4H-polytype SiC(000-1) with a single H on each top C atom, after it has adsorbed 4.1 H per nm², reaction 1/2 H2(g) → H(surface), lateral cell area of 0.98 nm² by rev-vdW-DF2//r²SCAN+rVV10 (remark: r2SCAN+rVV10 missed its lab check on metals; a rebuilt layer, which a real surface needn't reach; on the hexagonally stacked one of this polytype's two terraces) → mean reaction energy (from zero up to this coverage) 0.36 eV, mean reaction energy (from 2.0 per nm² up to this coverage) 0.37 eV
16.4 O atoms nm⁻² on initially bare CoSi2(111) ending in a Si-Co-Si trilayer, reaction 1/2 O2(g) → O(surface), lateral cell area of 1.10 nm² by rev-vdW-DF2//r²SCAN+rVV10 (remark: not checked against measurements; a rebuilt layer, which a real surface needn't reach; the slab may be too thin) → mean reaction energy (from zero up to this coverage) -4.00 eV, mean reaction energy (from 12.8 per nm² up to this coverage) -4.22 eV
initially bare Ru(10-10), after adsorbing 2.2 N per nm², reaction N(g) → N(surface), 0.92 nm² cell by rev-vdW-DF2//r²SCAN+rVV10 (remark: r2SCAN+rVV10 missed its lab check; r2SCAN+rVV10's magnetism here may be an artefact) → mean reaction energy (from zero up to this coverage) -5.93 eV
initially bare Au(111), after adsorbing 1.1 Cl per nm², reaction Cl(g) → Cl(surface), 0.87 nm² cell by RPBE//r²SCAN+rVV10 (remark: r2SCAN+rVV10 missed its lab check) → mean reaction energy (from zero up to this coverage) -1.84 eV
reconstructed hydroxylated tetragonal SrTiO3(001), SrO-terminated, with OH bridging two Sr and lattice OH, after adsorbing 5.0 HF per nm², reaction HF(g) → HF(surface, split or whole), lateral cell area of 1.21 nm² by HSE06//r²SCAN+rVV10 (remark: not checked against measurements; a rebuilt layer, which a real surface needn't reach) → mean reaction energy (from zero up to this coverage) -1.45 eV, mean reaction energy (from 3.3 per nm² up to this coverage) -1.35 eV
fluorinated anatase TiO2(001), with 4.7 terminal F per nm², after replacing 3.1 O per nm² by 2 F each, reaction O(surface) + F2(g) → 2 F(surface) + 1/2 O2(g), 1.28 nm² cell by r²SCAN+rVV10 (remark: not checked against measurements; a rebuilt layer, which a real surface needn't reach) → mean reaction energy (from zero up to this coverage) -4.67 eV
initially bare β-Si3N4(10-10), after adsorbing 1.5 HBr per nm², reaction HBr(g) → HBr(surface, split or whole), 1.32 nm² cell by HSE06//r²SCAN+rVV10 (remark: not checked against measurements; a rebuilt layer, which a real surface needn't reach) → mean reaction energy (from zero up to this coverage) -4.16 eV, mean reaction energy (from 0.8 per nm² up to this coverage) -4.28 eV
H-covered Mo(100) at a coverage of 10.1 H atoms/nm², starting from the clean surface, reaction H(g) → H(surface), lateral cell area of 0.79 nm² by r²SCAN+rVV10 (remark: this method missed its lab check; r2SCAN+rVV10's magnetism here may be an artefact) → mean reaction energy (from zero up to this coverage) -3.04 eV